Calculated properties

crystal	space group	system	method	remark	result
a-InGaZnO$_{4}$	-	O atom (bonded to 2 In and 1 Ga; 2.80 Å from the defect) at an O vacancy with one H 4.1 Å away (charge -1; as H on metal; the missing O was bonded to 2 Ga and 1 Zn; the metals nearest to the vacant site are In at 2.0 Å, In at 2.1 Å, In at 2.4 Å, Ga at 2.8 Å and Ga at 3.5 Å)	HSE06 on r2SCAN geometries	such values missed their lab check; a learned potential made the glass; it may ionize in a larger cell; metals trap two of the electrons, and in HSE06 such forms are almost never as stable as charge +1	electric quadrupole coupling constant C_Q of the O-17 nucleus 5.96 MHz
α-quartz SiO2(0001) with 9.7 geminal silanols per nm², after adding 2.8 HCl per nm²	-	one impact of a neutral 25 eV Ar atom, incident along the normal, aimed at a point 0.1 Å from the highest Si atom, on a line that passes 1.83 Å from H 1.2 Å above the top and 1.46 Å from H 0.7 Å above the top, slab at 0 K, depths below the host's highest atom, negative above it	r2SCAN molecular dynamics	the total energy wasn't well conserved; one trajectory, not a mean	change in potential energy ΔU at t = 291.1 fs 10.95 eV; change in potential energy ΔU at t = 413.3 fs 9.54 eV
polar orthorhombic (Pca21) ZrO$_{2}$ with V on 3.12% of the cation sites and N on 1.56% of the anion sites	-	zero external stress, single Zr$_{31}$VO$_{63}$N SQS cell, concerted ferroelectric switching via tetragonal geometry	DFT (PBEsol)	not checked against measurements	ferroelectric switching barrier 38.6 meV per formula unit; ΔE(reversed − initial), same dopant site occupancy 2.2 meV per formula unit; c-axis spontaneous polarization, half the polarization change on switching 51.8 μC/cm2
amorphous In-Zn mixed oxide with a molar In-to-Zn ratio of 5:1	-	O atom (neighbours In at 2.17 Å (which has 5 O), In at 2.19 Å (6 O), In at 2.26 Å (5 O), In at 2.28 Å (5 O)), no defects, quench #1, broadening = 1 eV, energy calibrated to expt. ZnO peak	LAK with a full core hole on r2SCAN geometries	such values missed their lab check; a learned potential made the glass	O K-edge absorption onset at a cross section of 0.25 Mb 531.26 eV; intensity-weighted mean energy of the O K-edge absorption (528–548 eV) 538.14 eV; O K-edge XAS peak position (1st of 4 peaks) 532.7 eV; hν at the 2nd of 4 O K-edge absorption maxima 537.1 eV; O K-edge XANES peak position (peak 3 of 4) 539.8 eV; photon energy of the 4th of 4 absorption maxima at the oxygen K edge 543.4 eV
La at the Σ9 (221)[1-10] symmetric tilt grain boundary in bcc Mo	-	one solute atom per 0.89 nm²	RPBE	the same calculation in r2SCAN missed its lab check	energy change on moving the solute from a substitutional site in bulk Mo to the most stable segregation site -3.19 eV
Ga–As bond cleavage in Ga(OH)$_{2}$(H$_{2}$O)-AsH$_{2}$ (a cluster model of GaAs) by HF in aqueous solution	-	plus 6 explicit H2O, etchant conc. 1 M, route beginning with attachment of the incoming group to the metal	ωB97M-V/C-PCM//B3LYP-D4	this method missed its lab check; the metal has fewer neighbors than in many solids, so may react far more easily than its film; the metal may hold too few waters; ωB97M-V's barriers on metals are below measured ones	free energy of activation ΔG$_{act}$ (25 °C, max. rise from reactants or any prior minimum) 92.9 kJ mol⁻¹; log10 of the pseudo-first-order Eyring rate constant per bond in s⁻¹ at 25 °C and 1 mol/L etchant -3.5
clean β-Ga$_{2}$O$_{3}$(010) surface	-	Cl atom (in AlCl2; bonded to Al) of reacted AlCl3 (split into AlCl2 (on Ga and O) and Cl (on Ga)), θ = 0.73 nm⁻²	PBEsol ΔSCF on r2SCAN+rVV10 geometries	its lab check passed, but had no case like this; the surface is metastable, as it has a lower form; other products may be lower	E$_{B}$(Cl 2p3/2) (adsorbate-free surface E$_{vac}$ = 0, calibrated to one experimental line) 204.98 eV
alpha-Al2O3	R-3c	Hf on Al's site next to Y on Al's site, in its lowest form at each charge	hybrid DFT (HSE06)	not checked against measurements	relaxation volume ΔV$_{rel}$ of the 0 charge state 25.1 Å3
substitutional S at the Mo site 4.6 Å below the Si-terminated (10$\bar{1}$1) surface of hexagonal MoSi$_{2}$	-	off-site relaxation of S	rev-vdW-DF2	-	vertical offset of S above the highest atoms of the clean substrate -3.71 Å; S offset from the lattice site 0.92 Å; S–Si nearest-neighbour distance 2.28 Å; S–Mo nearest-neighbour distance 2.54 Å; Bader charge on S -1.27 e; maximum atomic displacement d$_{max}$ in the host 0.44 Å
bromellite (BeO)	-	pair made of the O vacancy and F at the O position, charge state -1	DFT (r2SCAN)	leaves out electrons in basins with no nucleus	partial charge q from Bader analysis of one Be atom 1.2 Å away from the defect center, the lower in signed value of 2 types there 1.45 e; partial charge q from Bader analysis of one Be atom 1.2 Å away from the defect center, the higher in signed value of 2 types there 1.62 e; ⟨q$_{Bader}$⟩ over 2 Be atoms at 2.1 Å from the defect centre 1.67 e; ⟨q$_{Bader}$⟩ over 2 O atoms at 2.3 Å from the defect centre -1.73 e; ⟨q$_{Bader}$⟩ over 2 O atoms at 2.4 Å from the defect centre -1.76 e; ⟨q$_{Bader}$⟩ over 2 Be atoms at 2.6 Å from the defect centre 1.72 e
perovskite SrZrO3 with 1 Ge for Zr in 8 formula units	-	stress-free, space group P-1, pseudocubic axes a ≤ b ≤ c, single domain at 0 K and fixed strain	DFT (PBEsol)	not checked against measurements	dielectric constant along a between fields of ±1 MV/cm 42.6; field-induced polarization along a at 1 MV/cm 3.68 μC/cm2; dielectric energy density under a field of 1 MV/cm applied along a 1.82 J/cm³
H$_{2}$O$_{2}$ + SiF$_{2}$(OH)(NHSiH$_{3}$) reaction yielding SiH$_{3}$(NH$_{2}$) + SiF$_{2}$(OH)(OOH) in water	-	non-ionized species at 1 mol·L⁻¹ in pure water, solvent not modeled explicitly	r2SCAN-D4/SMD//B3LYP-D4	checked against only a few measurements	ΔG$_{rxn}$ at 25 °C -3.3 kJ mol⁻¹
Ru(0001), with a full layer of H in fcc hollows	-	C atom (in C16H40N4Ta, which has no bond to the surface; bonded to 3 H and C; one of 9 alike) of reacted Ta(NtBu)(NEt2)3 (turned into C16H40N4Ta (with H from the slab, with no bond to the surface)), coverage 0.63 per nm²	r2SCAN on r2SCAN+rVV10 geometries	other products may be lower; the hole is probably overscreened in this small cell	Bader charge on C in the core-hole state, including the charge of the hole -1.15 e; change in adsorbate Bader electron population from the ground state to the core-hole state (overestimates electron transfer) 0.25
gaseous PH2(SiMe3)	-	name: (trimethylsilyl)phosphine	binary-encounter-Bethe (BEB) theory on G0W0 levels//ωB97X-D3(BJ)	not checked against measurements	total electron impact ionisation cross-section at 10 eV 0.152 Å²; total electron impact ionisation cross-section at 12 eV 0.908 Å²; total electron impact ionisation cross-section at 15 eV 2.96 Å²; total electron impact ionisation cross-section at 20 eV 7.45 Å²; total electron impact ionisation cross-section at 30 eV 13.4 Å²; total electron impact ionisation cross-section at 50 eV 17.5 Å²
zinc-blende ZnSe	-	As at the Se position, spin state with total moment 0 μB for defect charge +1 and 1 μB for defect charge 0	hybrid DFT (HSE06)	one vibration describes it poorly; from an extrapolated curve; such values missed their lab check	Huang–Rhys factor in charge state +1, starting from the geometry of charge state 0 24
the gas-phase ligand exchange SnHCl3 + BH3 → SnH2Cl2 + BH2Cl	-	-	PBE0-D3(BJ)//ωB97X-D3(BJ)	not checked against measurements	enthalpy barrier at 298 K with respect to the free reactants on the singlet potential energy surface -16.3 kJ mol⁻¹
complex of Cl with a Ge dangling bond (three Ge neighbors) in the vicinity of the Ge(001)/SiO$_{2}$ interface	-	Ge side of interface 2, d = 1.0 Å	HISS	one site in one model; shallow levels aren't counted; a lower structure may be missing	stable charge state throughout the Ge band gap 0.00 e
monoclinic (P21/c) ZrO2 with Eu on 12.5% of the cation sites and compensating vacancies on 3.12% of the O sites	-	stress-free, one quasi-random Zr28Eu4O62 cell	DFT (PBEsol)	not checked against measurements	mean optical dielectric constant 5.15
single Co adatom on 2 ML pseudomorphic Ni/Co(0001)	-	-	r2SCAN+rVV10	not checked against measurements; the added element's arrangement is assumed	minimum activation energy for surface diffusion by hopping 0.073 eV
wurtzite GaN with Zn on 4.17% of the cation sites and Ge on 4.17% of the cation sites	-	stress-free, one quasi-random Ga44Zn2Ge2N48 cell	HSE06 on r2SCAN+rVV10 geometries	this method missed its lab check	calculated E$_{g}$ (counting any defect levels) 3.03 eV
the reaction CO* → C* + O* on Ni/Si-terminated NiSi(111) precovered with 8.6 CO per nm²	-	1.16 nm² cell	rev-vdW-DF2	this method missed its lab check on clean surfaces' barriers; the layer rearranges into a higher form than its reference, and a lower one may exist; the barrier may be far too high, as the path may not begin at the reactant's lowest pose; the surface itself rearranges	E$_{a}$ from the adsorbed reactant 1.43 eV
cubic RuSi	Pm$\bar{3}$m, No. 221	Ir at the Si position, chemical-potential range limited by precipitation of the pure elements or by vacancies forming spontaneously, without other compounds as competing phases	RPBE on r2SCAN geometries	not checked against measurements	solution energy of Ir under Ru-rich conditions, relative to bulk Ir 2.33 eV; solution energy of Ir under Si-rich conditions, relative to bulk Ir 2.80 eV
amorphous Ga-Zn mixed oxide with a molar Ga-to-Zn ratio of 1:5	-	O atom (bonded to 1 Ga and 2 Zn; to 1 Ga and 3 Zn without the defect; 3.06 Å from the defect) at an O vacancy with one H 2.8 Å away (charge -1; as H on metal; the missing O was bonded to 1 Ga and 2 Zn; the metals nearest to the vacant site are Zn at 1.5 Å, Ga at 1.6 Å, Zn at 1.9 Å, Zn at 3.2 Å and Zn at 3.5 Å)	HSE06 on r2SCAN geometries	such values missed their lab check; a learned potential made the glass; metals trap two of the electrons, and in HSE06 such forms are almost never as stable as charge +1	electric quadrupole coupling constant C_Q of the O-17 nucleus 5.31 MHz
single silver atom supported on bare m-HfO$_{2}$($\bar{1}$11)	-	-	transition-state theory on HSE06//r2SCAN+rVV10 with r2SCAN+rVV10's prefactor	the same calculation in r2SCAN+rVV10 missed its lab check on barriers	hopping rate per path in the second easiest direction at 25 °C 1.1e+09 s⁻¹; hopping rate per path in the second easiest direction at 100 °C 5.2e+09 s⁻¹; hopping rate per path in the second easiest direction at 250 °C 3.2e+10 s⁻¹; hopping rate per path in the second easiest direction at 400 °C 8.8e+10 s⁻¹